hexagonal Pd1 Se1 (P6₃/mmc)
functional: GGA-PBEsol
calculated electronic band gap: 0.00 eV
measured: Pd1 Se1 (B34, P42/m): band gap 0.2 eV (polycrystal, thermal gap, n-type)

HfTiO4 (Pc)
functional: MACE-MPA-0+D3(BJ) (machine-learned potential)
cell volume per atom: 10.9 Å3/atom

rhombohedral Al1 Ga4 Sb5 (112̄0) surface (R3m), 6.5 Å thin film
functional: GGA-PBEsol
mean nearest-neighbour (NN) spacing: 2.647 Å
geometric slab thickness excluding atomic radii: 4.883 Å
smallest interatomic separation: 2.632 Å

rhombohedral As2 Sn1 Zn1 (R3m), neutral antisite Zn on the As sublattice (next to 1 Sn and 3 Zn), 28-atom simulation cell
functional: r²SCAN
DOS within ~0.4 eV of EF: 0.214 states/eV per atom

Al2GaP2As (P3m1)
functional: GGA-PBEsol
formation enthalpy: -0.47 eV atom⁻¹

InCu2Sb (P-6m2), (11-20) surface, 12.6 Å film
functional: GGA-PBEsol
DOS within ~0.2 eV of EF: 0.389 states/eV per atom

tetragonal Ca1 Mo2 O8 Pb1 (I4̄), neutral Mo vacancy (site 2 of 2), 24-atom simulation cell
functional: r²SCAN
calculated widest DOS gap near the Fermi level EF: 1.301 eV
calculated energy gap between occupied and unoccupied states: 1.301 eV

cubic Co1 Fe1 (110) surface (Pm3̄m), 9.9 Å thin film
functional: GGA-PBEsol
surface energy γ: 2.61 J/m2

hexagonal FeGe (101̄0) surface (P6/mmm), 14.3 Å thin film
functional: GGA-PBE
mean nearest-neighbour (NN) spacing: 2.442 Å
geometric slab thickness excluding atomic radii: 12.97 Å
smallest interatomic separation: 2.368 Å

In2GaSbAs2 (P3m1), (11-20) surface, 6.6 Å film
functional: revPBE+D3(BJ)
EA: 4.28 eV

Ge2Si (P3m1), neutral Si vacancy (site 1 of 2), 24-atom cell, Ge-rich
functional: LDA
remark: doubtful: it includes the strain energy of another functional's geometry
E_form: 2.57 eV

trigonal Al2 As1 Sb1 (P3m1), neutral antisite As on the Sb sublattice (site 3 of 3), 48-atom simulation cell
functional: r²SCAN
mean radial shift ⟨Δr⟩ of the defect's first neighbours (negative if inward): -0.132 Å
maximum change in position of a host atom: 0.185 Å

SnO2 (P3221), (0001) surface, 8.4 Å film
functional: HSE06@PBE
ionization energy: 8.75 eV
measured: SnO2 (P42/mnm): ionisation energy 8.6 eV

rhombohedral Cl2 Fe1 (R3̄m), 2D form, 3-layer stack
functional: GGA-PBE
DOS within ~0.2 eV of EF: 0.753 states/eV per atom
spin polarization P close to the Fermi level: -100 %
maximum atom-resolved spin moment: 3.534 μB

rhombohedral As1 Ga1 P1 Tl1 (R3m)
functional: SevenNet-l3i5 (machine-learned potential)
cell volume per atom: 26.0 Å3/atom

CdI2-type NiO₂, 2D form, 4-layer stack
functional: LDA
calculated electronic band gap: 0.78 eV

orthorhombic Hf1 N3 Zr2 (001) surface (Immm), 9.6 Å thin film
functional: GGA-PBE
DOS within ~0.2 eV of EF: 0.351 states/eV per atom

tetragonal Co1 Si2 Ti1 Zr1 (I4̄m2), Hf at the Zr position, 1-in-5 replacement
functional: revPBE
DOS within ~0.4 eV of EF: 0.809 states/eV per atom
spin polarization P close to the Fermi level: 24.56 %
net spin magnetization integrated over the cell: 5.895 μB
maximum atom-resolved spin moment: 0.709 μB

rhombohedral C2 Hf1 Ti1 (112̄0) surface (R3̄m), 9.6 Å thin film
functional: GGA-PBE
DOS within ~0.2 eV of EF: 0.340 states/eV per atom

cubic Eu3 O12 Sb5 (I4̄3m)
functional: r²SCAN
maximum atom-resolved spin moment: 5.962 μB

CdSnGe2Te2 (R3m), neutral Te vacancy (next to 3 Sn), 24-atom cell, from the pure elements
functional: rev-vdW-DF2
E_form: 1.06 eV

hexagonal Cu1 Ge1 N4 Sc2 (112̄0) surface (P6̄m2), 8.5 Å thin film
functional: vdW-DF
DOS within ~0.2 eV of EF: 0.125 states/eV per atom

trigonal In2 P1 Sb1 (112̄0) surface (P3m1), 4.4 Å thin film
functional: PET-OMat-S+D3(BJ) (machine-learned potential)
surface energy γ: 0.48 J/m2

BAs (P63/mmc), sheet, 4 layers
functional: r²SCAN
ionization energy: 5.18 eV

trigonal Mo1 Se3 Te1 W1 (P3m1), neutral antisite Se on the Te sublattice (next to 3 W), 36-atom simulation cell
functional: rSCAN
calculated widest DOS gap near the Fermi level EF: 0.475 eV
calculated energy gap between occupied and unoccupied states: 0.475 eV

tetragonal Al1 As3 In2 (I4̄m2), Te at the As position (next to 2 Al and 2 In), Te doping level: 16.7%
functional: r²SCAN
cell length c: 18.29 Å
mean dopant–neighbour distance over the 4 closest atoms: 2.853 Å
relative change in volume per atom: 6.562 %

cubic Cd1 O1 (001) surface (Fm3̄m), 7.1 Å thin film
functional: GGA-PBE
DOS within ~0.2 eV of EF: 0.061 states/eV per atom

BAlP2 (P3m1), Zn substituting for Al, 1 in 9
functional: GGA-PBE
energy of substitution: 0.64 eV

rhombohedral Cl1 H1 Li2 (101̄0) surface (R3̄m), 3.8 Å thin film
functional: PBE+D3(BJ)
EA: 1.69 eV

B2 TiRu (Pm-3m), (110) surface, 10.8 Å film
functional: vdW-DF-cx
remark: doubtful: it includes the strain energy of another functional's geometry
surface energy γ: 3.03 J/m2

cubic Cd1 Mg3 O4 (P4̄3m)
functional: HSE03
calculated electronic band gap: 3.37 eV

Se6 Sn2 Ti1, 2D form
functional: RPBE
work function Φ: 5.63 eV